* L12 AgPt3 (space group Pm-3m), (111) surface, 9.1 Å film: PBEsol N(E) within ~0.2 eV of EF 0.865 states/eV per atom
* Bi2BrCl5, sheet: PBEsol (remark: doubtful) VBM depth below vacuum 7.60 eV